First-principles data

r2SCAN+rVV10 with HSE06 band edges run on Mg2Cd2TeSe3 (C2, monoclinic), vacancy on the Mg sublattice (V(Mg)), in the growth environment that most promotes this defect (remark: further charges may be stable) finished: formation energy with Fermi level in mid gap = 1.70 eV
r2SCAN+rVV10 with HSE06 band edges run on MgInAlTe4 (I-4), Mg on In's site, in the growth that favours it most (remark: further charges may be stable) finished: formation energy with Fermi level in mid gap = 0.32 eV